Calculated properties

formula, space group, theory, remark, result
(NO2)IrF6, #65, HSE06 hybrid DFT, -, calculated Eg (direct) 2.08 eV
lanthanum sulfide chloride, #129, HSE06 hybrid DFT, -, calculated Eg (direct) 3.99 eV; calculated band-gap energy (incl. SOC) 3.74 eV
CsSmTiS4, #11, HSE06 hybrid DFT, 4f levels left out, calculated Eg (direct) 3.13 eV
C13H10O4, #2, HSE06 hybrid DFT, -, calculated Eg (direct) 2.92 eV; calculated band-gap energy (incl. SOC) 2.86 eV
gallium monochloride, #12, HSE06 hybrid DFT, -, calculated Eg (direct) 1.33 eV; calculated band-gap energy (incl. SOC) 1.26 eV
Sr3CaSb2O9, #14, HSE06 hybrid DFT, -, calculated Eg (direct) 3.48 eV; calculated band-gap energy (incl. SOC) 3.47 eV; calculated min. direct gap (incl. SOC) 3.47 eV
BaHgGa2Cl8, #148, r2SCAN+rVV10, -, calculated Eg (direct) 3.02 eV; calculated band-gap energy (incl. SOC) 2.92 eV
C15H12CoN6O3, #2, r2SCAN+rVV10, -, calculated Eg (direct) 1.28 eV
C20H19NO4S, #1, r2SCAN+rVV10, -, calculated Eg (direct) 2.41 eV
CaW2O(PO4)2, Pnma, r2SCAN+U, -, calculated Eg (direct) 3.03 eV; calculated band-gap energy (incl. SOC) 2.98 eV
Rb3U2TiS6, #12, HSE06 hybrid DFT, -, calculated Eg (direct) 0.59 eV
Cs2Rb2OCl2, #139, HSE06 hybrid DFT, -, calculated Eg (direct) 2.08 eV; calculated band-gap energy (incl. SOC) 2.08 eV
BaSi2TeO8, #12, HSE06 hybrid DFT, -, calculated Eg (direct) 4.65 eV; calculated band-gap energy (incl. SOC) 4.49 eV; calculated min. direct gap (incl. SOC) 4.65 eV
Cs3Al2As3, #11, r2SCAN+rVV10, -, calculated Eg (direct) 1.48 eV
RbK2Au3P2, #166, HSE06 hybrid DFT, -, calculated Eg (direct) 1.66 eV; calculated band-gap energy (incl. SOC) 1.42 eV; calculated min. direct gap (incl. SOC) 1.42 eV
TiF4, P21/c, HSE06 hybrid DFT, -, calculated Eg (direct) 6.85 eV; calculated band-gap energy (incl. SOC) 6.84 eV